Formula  Functional  Remark  log10 of the desorption rate constant in s⁻¹ at 200 °C  log10 of the desorption rate constant in s⁻¹ at 300 °C  log10 of the desorption rate constant in s⁻¹ at 400 °C
AlH₃ on Al-terminated ZrAl₃(110) with the ZrAl₃-type (D0₂₃) structure  detailed balance with unit sticking on optB88-vdW//rev-vdW-DF2  the same calculation in rev-vdW-DF2 missed its lab check on binding energies  -5.2  -1.4  1.2